1. LaGaTe3 [P-1]: r2SCAN+rVV10 heat of formation -1.10 eV atom⁻¹
2. Be3SiB2 [P42/nmc], (100) surface: r2SCAN γ$_{surf}$ 1.86 J/m^2
3. Cu$_{2}$MoO$_{6}$ [C2/c]: r2SCAN computed band gap 0.00 eV
4. FeSi-type MnSi, double counting: fixed, bands: pbesol, kelvin: 600: PBEsol+DMFT at 600 K with a fixed double counting magnetic-ion character at the poorer band edge in DMFT, set to 0 if gapless or if a wide band determines the gap 0.00 %
5. Au$_{7}$Sn$_{2}$C [P$\bar{1}$]: r2SCAN crystallographic density D$_{x}$ 14.12 g/cm³, electronic density of states at the Fermi level N(E$_{F}$) 0.27 per eV per atom
6. PaSn [Fm$\bar{3}$m], spin-paired calculation: r2SCAN+rVV10 shear modulus G 38.3 GPa, modulus of elasticity 101 GPa
7. Au5BO4 [P-1]: r2SCAN crystallographic density D$_{x}$ 11.95 g/cm³, electronic density of states at the Fermi level N(E$_{F}$) 0.12 per eV per atom
8. Ca$_{2}$OSe [P4/nmm]: r2SCAN computed lowest direct bandgap 1.54 eV
9. MnS$_{2}$ [R$\bar{3}$m]: HSE06 computed lowest direct bandgap 1.13 eV
10. Fe$_{2}$O(PO$_{4}$) [I4$_{1}$md]: r2SCAN+U crystallographic density D$_{x}$ 4.11 g/cm³, formation energy with respect to competing phases 3 meV per atom [lab value: Fe2O(PO4) (Pnma): density = 4.18 g/cm³ (single crystal, direct density measurement)]
11. SrB2O3(OH)2 [P31m]: HSE06 computed lowest direct bandgap 8.90 eV
12. Ti$_{2}$V$_{3}$P$_{5}$ [P6$_{3}$/mmc]: r2SCAN+rVV10 heat of formation -1.05 eV atom⁻¹
13. CaLa$_{3}$Mg$_{5}$ [I4$_{1}$/amd]: r2SCAN crystallographic density D$_{x}$ 3.47 g/cm³, formation energy with respect to competing phases 48 meV per atom, cohesive energy E$_{c}$ 2.58 eV atom⁻¹, electronic density of states at the Fermi level N(E$_{F}$) 0.81 per eV per atom
14. Bi2Mg10Te7 [Imm2], light: 520, lifetime: 1, gap: HSE06, bands: semilocal: a photovoltaic cell's simulation (drift-diffusion, with HSE06's gap and AMSET on r2SCAN's bands) power conversion efficiency under 520 nm laser illumination 45.8 %, open-circuit voltage under 520 nm laser illumination 1.36 V, short-circuit current density J$_{sc}$ normalized to laser irradiance at 520 nm 401 mA/W, J–V curve fill factor at a laser wavelength of 520 nm 84 %
15. NaAgSiF$_{6}$ [Immm]: r2SCAN crystallographic density D$_{x}$ 3.17 g/cm³, formation energy with respect to competing phases 119 meV per atom, cohesive energy E$_{c}$ 4.33 eV atom⁻¹
16. Mg$_{5}$O$_{3}$ [R3m]: r2SCAN computed band gap 0.00 eV
17. NdTcAsO [P4/nmm]: r2SCAN heat of formation -1.91 eV atom⁻¹
18. CrNi$_{2}$Ir [P4$_{2}$/mmc]: r2SCAN heat of formation -0.08 eV atom⁻¹
19. Cu$_{2}$In$_{2}$O$_{5}$ [Pna2$_{1}$]: r2SCAN maximum on-site magnetic moment 0.65 Bohr magnetons, volume magnetization μ$_{0M}$ 0.00 T, magnetic energy difference ΔE = E$_{other}$ − E$_{FM}$ (lowest-energy other order) -2 meV per magnetic atom
20. In2GeSe5 [Cmc21]: r2SCAN+rVV10 crystallographic density D$_{x}$ 5.14 g/cm³, formation energy with respect to competing phases 21 meV per atom, cohesive energy E$_{c}$ 3.37 eV atom⁻¹
21. RhVS$_{3}$ [R3c]: r2SCAN+rVV10 net magnetic moment μ 0.40 μB/atom
22. MgMnB$_{4}$ [Pbam], spin-paired calculation: r2SCAN crystallographic density D$_{x}$ 3.96 g/cm³, cohesive energy E$_{c}$ 5.19 eV atom⁻¹, electronic density of states at the Fermi level N(E$_{F}$) 0.313 per eV per atom
23. InTaN [P3m1]: r2SCAN average volume per atom 15.7 A^3/atom
24. AlCr$_{2}$TiN$_{4}$ [Imma]: r2SCAN crystallographic density D$_{x}$ 5.48 g/cm³, formation energy with respect to competing phases 111 meV per atom, cohesive energy E$_{c}$ 5.51 eV atom⁻¹, electronic density of states at the Fermi level N(E$_{F}$) 0.13 per eV per atom